First-principles data

| formula | system | method | remark | molecular E_ads, negative for exothermic adsorption [eV] |
|---|---|---|---|---|
| clean C54-TiSi2(001) | HfCl4 adsorbed on a full inhibitor layer of pyridine (bound by pyridine → C5H4N* + H*; 3.8 per nm²), 1.57 nm² supercell | rev-vdW-DF2//r²SCAN+rVV10 | not checked against measurements; the slab has a lower form | -0.53 |
| dehydrated amorphous SiO2 with 1.4 free OH groups per nm² and strained, exposed Si atoms | SiH3Cl adsorbed, 1.45 nm² supercell | HSE06-D3(BJ)//r²SCAN+rVV10 | not checked against measurements; one patch of a glass that a learned potential made; the slab has a lower form | -0.55 |
| clean Cu(100) | aniline adsorbed, 1.01 nm² supercell | RPBE//r²SCAN+rVV10 | not checked against measurements | 0.77 |
| a-Si3N4 slab terminated by NH2 (4.3 nm⁻²) and NH (4.3 nm⁻²) | H2 adsorbed on a full inhibitor layer of acetylacetone (enol) (bound by Hacac + NH2* → C5H7O2* + NH3; 3.4 per nm²), 1.16 nm² supercell | r²SCAN+rVV10 | this method missed its lab check on layers' densities and losses; one patch of a glass that a learned potential made; the slab has a lower form | -0.07 |
| clean W(110) | pentakis(dimethylamido)tantalum adsorbed on a full inhibitor layer of (dimethylamino)trimethylsilane (bound by SiMe3(NMe2) → SiC5H14N* + ½ H2; 2.0 per nm²), less one molecule per cell,, 1.48 nm² supercell | r²SCAN+rVV10 | not checked against measurements; its electronic state is in doubt | -1.33 |
| bare TiN(100) | (2,4-dimethylpentadienyl)(ethylcyclopentadienyl)ruthenium adsorbed on a full inhibitor layer of pyridine (bound by pyridine → C5H4N* + ½ H2; 4.5 per nm²), less one molecule per cell,, 1.78 nm² cell | r²SCAN+rVV10 | not checked against measurements; its electronic state is in doubt | -0.68 |
| clean Mo(110) | MoCl5 adsorbed on a full inhibitor layer of phenol (bound by phenol → C6H5O* + ½ H2; 2.6 per nm²), less one molecule per cell,, 1.54 nm² supercell | r²SCAN+rVV10 | not checked against measurements | -6.32 |
| clean Ru(0001) | MoCl5 adsorbed on a full inhibitor layer of bis(dimethylamino)dimethylsilane (bound by SiMe2(NMe2)2 → SiC6H17N2* + ½ H2; 1.9 per nm²), 1.57 nm² supercell | rev-vdW-DF2//r²SCAN+rVV10 | not checked against measurements; the adsorbed precursor is ionized, so this holds only at about one per cell | -1.82 |
| adsorbate-free amorphous HfO2 | MoO2Cl2 adsorbed, 1.19 nm² supercell | r²SCAN+rVV10 | one patch of a glass that a learned potential made | -3.08 |
| native copper oxide modeled as Cu2O(100) with 5.6 bridging OH nm⁻² | pentakis(dimethylamido)tantalum adsorbed, 1.43 nm² supercell | rev-vdW-DF2//r²SCAN+rVV10 | not checked against measurements | -0.85 |
| hydroxylated monoclinic ZrO2(-111), with 4.5 bridging OH per nm², carrying the product of MoCl5 → MoCl4* + Cl* | H2 adsorbed, 1.33 nm² supercell | ωB97M-V//r²SCAN+rVV10 | not checked against measurements; the precursor's own reaction is doubtful; the reference surface relaxed to a lower form | -0.14 |
| bare Co(0001) | HfCl4 adsorbed on a full inhibitor layer of butanethiol (bound by BuSH → C4H9S* + ½ H2; 6.1 per nm²), 1.47 nm² cell | r²SCAN+rVV10 | not checked against measurements | -0.31 |
| a-TiO2 with an OH site density of 4.1 sites/nm² | butanethiol adsorbed, 1.46 nm² supercell | r²SCAN+rVV10 | not checked against measurements; one patch of a glass that a learned potential made | -1.12 |
| a-Al2O3 with an OH site density of 7.2 sites/nm² | 1,3-dimethylimidazol-2-ylidene adsorbed, 1.11 nm² supercell | r²SCAN+rVV10 | not checked against measurements; one patch of a glass that a learned potential made; the slab has a lower form | -1.89 |
| H-covered Si0.5Ge0.5(100)-(2×1) in which both atoms of every dimer carry one H each | Mo(CO)6 adsorbed, 1.22 nm² supercell | optB88-vdW//r²SCAN+rVV10 | not checked against measurements; one random arrangement of the alloy | -0.54 |
| clean Pt(111) | acetic acid adsorbed, 1.07 nm² supercell | rev-vdW-DF2//r²SCAN+rVV10 | this method missed its lab check on desorption; its electronic state is in doubt | -0.65 |
| amorphous Ta2O5 with 4.7 OH per nm² | bis(ethylcyclopentadienyl)ruthenium adsorbed on a full inhibitor layer of (dimethylamino)trimethylsilane (bound by SiMe3(NMe2) + H* → SiC3H9* + C2H7N; 3.9 per nm²), less one molecule per cell,, 1.27 nm² cell | optB88-vdW//r²SCAN+rVV10 | not checked against measurements; crowded by its periodic images; one patch of a glass that a learned potential made; the slab has a lower form | -1.00 |